Calculated properties

B33 ZrPd(110) surface | DFT-r2SCAN | surface energy: 1.82 J/m2
Heusler ScNi$_2$Sn(110) surface [Fm$\bar{3}$m], nonmagnetic calculation | DFT-r2SCAN | surface energy: 1.37 J/m2